Simulation summary

Task: estimate the r2SCAN + spin-orbit coupling result for orthorhombic lead monoselenide (space group Cmcm, orthorhombic) (remark: The undoped crystal's own electrons and holes change the coefficient by 10 μV/K or more up to 10¹⁹ per cm³ at 900 K, and the second set's often at heavier doping and lower temperature too. Those values hang on the gap, and on giving electrons and holes the same relaxation time. r2SCAN usually makes a gap too narrow. HSE06 gives these bands a gap of 0.88 eV).
Answer: intrinsic a-axis conductivity per unit relaxation time (σa/τ) at T = 600 K 0.013 ×10¹⁸ per Ω m s, intrinsic a-axis conductivity per unit relaxation time (σa/τ) at T = 900 K 0.24 ×10¹⁸ per Ω m s, relaxation-time-normalized electrical conductivity of the undoped crystal parallel to the b axis at 600 K 0.0065 ×10¹⁸ per Ω m s, relaxation-time-normalized electrical conductivity of the undoped crystal parallel to the b axis at 900 K 0.18 ×10¹⁸ per Ω m s, conductivity-to-relaxation-time ratio (undoped, c direction, 600 K) 0.015 ×10¹⁸ per Ω m s and conductivity-to-relaxation-time ratio (undoped, c direction, 900 K) 0.28 ×10¹⁸ per Ω m s

Task: estimate the HSE06 + spin-orbit coupling result for monoclinic Cu2CdSiTe2S2 (space group C2, monoclinic).
Answer: intrinsic σ/τ along the most conductive axis at 900 K 0.00029 ×10¹⁸ per Ω m s, second-largest principal value of intrinsic σ/τ at 900 K 0.00029 ×10¹⁸ per Ω m s and σ3/τ (undoped, 900 K) 0.00021 ×10¹⁸ per Ω m s

Task: estimate the HSE06 + spin-orbit coupling result for 1T-HfTe2 (space group P-3m1).
Answer: undoped electrical conductivity over relaxation time at 300 K 40 ×10¹⁸ per Ω m s, undoped electrical conductivity over relaxation time at 600 K 44 ×10¹⁸ per Ω m s and undoped electrical conductivity over relaxation time at 900 K 49 ×10¹⁸ per Ω m s

Task: estimate the r2SCAN + spin-orbit coupling result for triclinic Cu4In3AlSe8 (space group P1, triclinic) (remark: The undoped crystal's own electrons and holes change the coefficient by 10 μV/K or more up to 10¹⁹ per cm³ at 600 K and up to 10²⁰ at 900 K, and the second set's often at heavier doping and lower temperature too. Those values, of which some even have their sign reversed, hang on the gap, and on giving electrons and holes the same relaxation time. r2SCAN usually makes a gap too narrow. HSE06 gives these bands a gap of 1.01 eV).
Answer: σ3/τ (undoped, 300 K) 0.0046 ×10¹⁸ per Ω m s, σ3/τ (undoped, 600 K) 0.23 ×10¹⁸ per Ω m s and σ3/τ (undoped, 900 K) 0.98 ×10¹⁸ per Ω m s

Task: estimate the r2SCAN + spin-orbit coupling result for tetragonal Be2SnGeP4 (space group I-4, tetragonal).
Answer: intrinsic a-axis conductivity per unit relaxation time (σa/τ) at T = 600 K 0.00011 ×10¹⁸ per Ω m s, intrinsic a-axis conductivity per unit relaxation time (σa/τ) at T = 900 K 0.0088 ×10¹⁸ per Ω m s, conductivity-to-relaxation-time ratio (undoped, c direction, 600 K) 5.8e-05 ×10¹⁸ per Ω m s and conductivity-to-relaxation-time ratio (undoped, c direction, 900 K) 0.0050 ×10¹⁸ per Ω m s

Q: What does HSE06 + spin-orbit coupling give for orthorhombic Ba2ZnBi2 (space group Ibam, orthorhombic)?
A: The conductivity-to-relaxation-time ratio (undoped, c direction, 300 K) is 4.3 ×10¹⁸ per Ω m s, the conductivity-to-relaxation-time ratio (undoped, c direction, 600 K) is 6.6 ×10¹⁸ per Ω m s and the conductivity-to-relaxation-time ratio (undoped, c direction, 900 K) is 9.9 ×10¹⁸ per Ω m s.

Task: estimate the HSE06 + spin-orbit coupling result for stannite CuZn2GaSe4 (space group I-42m, tetragonal).
Answer: intrinsic a-axis conductivity per unit relaxation time (σa/τ) at T = 900 K 9.9e-05 ×10¹⁸ per Ω m s and conductivity-to-relaxation-time ratio (undoped, c direction, 900 K) 9.9e-05 ×10¹⁸ per Ω m s

Q: What does r2SCAN + spin-orbit coupling give for triclinic AuSeO3 (space group P-1, triclinic) (remark: The undoped crystal's own electrons and holes change the coefficient by 10 μV/K or more up to 10¹⁸ per cm³ at 900 K, and the second set's often at heavier doping and lower temperature too. Those values hang on the gap, and on giving electrons and holes the same relaxation time. r2SCAN usually makes a gap too narrow. HSE06 gives these bands a gap of 2.17 eV)?
A: The intrinsic σ/τ along the most conductive axis at 600 K is 9.4e-05 ×10¹⁸ per Ω m s, the intrinsic σ/τ along the most conductive axis at 900 K is 0.0076 ×10¹⁸ per Ω m s, the second-largest principal value of intrinsic σ/τ at 600 K is 5.2e-05 ×10¹⁸ per Ω m s, the second-largest principal value of intrinsic σ/τ at 900 K is 0.0041 ×10¹⁸ per Ω m s, the σ3/τ (undoped, 600 K) is 3.8e-05 ×10¹⁸ per Ω m s and the σ3/τ (undoped, 900 K) is 0.0030 ×10¹⁸ per Ω m s.